| formula | space group | method | result |
|---|---|---|---|
| LaAg₂F₆ | C2/m, No. 12 | r²SCAN | energy of formation -2.62 eV per atom |
| V₃Rh₅ | Amm2, No. 38 | r²SCAN | volume 13.5 Å³ per atom |
| Cs₃TlCr₂Br₉ | P-3m1, No. 164 | r2SCAN+U+rVV10 | nearest neighbours (Cr–Br) 2.53 Å; nearest neighbours (Tl–Br) 3.04 Å; nearest neighbours (Cs–Br) 3.79 Å |
| CaIn₂I₈ | C2/m, No. 12 | r2SCAN+rVV10 | field gradient Vzz (Ca) 0.51 ×10²¹ V/m²; field gradient's asymmetry (Ca) 0.37; quadrupole coupling size (Ca) 0.500 MHz; highest NQR line (Ca) 0.106 MHz; field gradient Vzz (In) -5.05 ×10²¹ V/m²; field gradient's asymmetry (In) 0.73 |
| VTe2 | P-6m2 | r2SCAN+rVV10 | states at Fermi level with spin-orbit coupling 0.19 per eV per atom |
| Sr2TiIrO6 | Fm-3m | HSE | computed gap of one spin 3.15 eV |
| La₂Pd₄AlSn₃ | P-4m2, No. 115 | r²SCAN | wavelength (dip in reflectance) 400 nm; reflectance (dip in reflectance) 30 % |
| Na₂CaPuCl₈ | P2/m, No. 10 | r2SCAN+U | quadrupole coupling size (Ca) 4.51 MHz; highest NQR line (Ca) 0.950 MHz |
| Ti₂Co₂CuAl₅ | P4/mbm, No. 127 | r²SCAN | reflectance (450 nm) 52 %; reflectance (550 nm) 53 %; reflectance (633 nm) 59 %; reflectance (650 nm) 60 % |
| BaSrIn₂Sn₂ | P6₃/mmc, No. 194 | r²SCAN | mean Bader charge (Ba) 1.28 e; mean Bader charge (Sr) 1.33 e; mean Bader charge (In) -0.39 e; mean Bader charge (Sn) -0.92 e |
| In₂(SO₄)₃·5H₂O | P-1, No. 2 | r2SCAN+rVV10 | hole density of states mass 15 m_e; effective density of valence states at 300 K 1.5e+21 per cm³; distance to the next valence band 0.00 eV |
| TiNb2Mn | I4/mmm | r²SCAN | interband ε2 (0.5 eV) 66; interband ε2 (0.75 eV) 51; interband ε2 (1 eV) 50; interband ε2 (1.25 eV) 40; interband ε2 (1.5 eV) 34; interband ε2 (2 eV) 29 |
| EuAg | Pnma, No. 62 | r²SCAN | mean Bader basin volume (Eu) 24.7 Å³; mean Bader basin volume (Ag) 33.0 Å³ |
| Ca2CrWO6 | P-1 | r2SCAN+U | net moment 0.20 μB per atom |
| C₂₀H₂₀N₁₀NiO₂S₄ | P-1, No. 2 | r2SCAN+rVV10 shifted to the HSE06 gap | refractive index at long wavelengths 1.93; electronic permittivity 3.74; refractive index at 589 nm 2.01; birefringence at long wavelengths 0.524; birefringence at 589 nm 0.595; Abbe number 16 |
| ErCu₄Al₈ | I4/mmm, No. 139 | r²SCAN | nearest neighbours (Cu–Al) 2.54 Å; nearest neighbours (Al–Al) 2.65 Å; nearest neighbours (Er–Al) 3.04 Å |
| Zr2CuSb3 | P-4m2 | r²SCAN | mean Bader basin volume (Zr) 15.4 Å³; mean Bader basin volume (Cu) 16.5 Å³; mean Bader basin volume (Sb) 28.6 Å³ |
| CuTa₂O₆ | P-1, No. 2 | r²SCAN | computed least direct gap slope with log volume -0.28 eV; log moment slope with log volume -0.03; hydrostatic bulk modulus 96.3 GPa |
| Pt₂CoGa | I4/mmm, No. 139 | r²SCAN | unscreened plasma energy of free electrons 5.78 eV; least unscreened plasma energy over polarisations 5.07 eV; lowest plasmon 15.83 eV; sunlight absorbed by an opaque piece 41 %; daylight through a 10 nm film 19 %; width of hyperbolic range 0.00 eV |
| Ti₄WGa₃ | I4/mmm, No. 139 | r²SCAN | plasma frequency 2.42 eV; rms Fermi velocity 2.44 ×10⁵ m/s; resistivity times mean free path 21.5 ×10⁻¹⁶ Ω m²; lowest plasma frequency 2.28 eV; highest plasma frequency 2.49 eV; resistivity times mean free path along best axis 20.1 ×10⁻¹⁶ Ω m² |
| Ce₂ONSe | P3m1, No. 156 | r²SCAN | electrons per atom (filled shells, N 2p) 3.8; band centre from the Fermi level (filled shells, N 2p) -2.63 eV; electrons per atom (filled shells, Se 4p) 4.5; band centre from the Fermi level (filled shells, Se 4p) -2.92 eV |
| Sc₃HfGeSi₇ | Pmm2, No. 25 | r²SCAN | interband ε2 (0.5 eV) 51; interband ε2 (0.75 eV) 36; interband ε2 (1 eV) 26; interband ε2 (1.25 eV) 24; interband ε2 (1.5 eV) 24; interband ε2 (2 eV) 22 |
| CsRb2UCl6 | P21/c | r2SCAN+U | energy of formation -2.27 eV per atom |
| Na₅Fe₂(CO₃)₂(PO₄)₂ | Pm, No. 6 | r2SCAN+U | largest spin moment within a sphere 3.98 μB |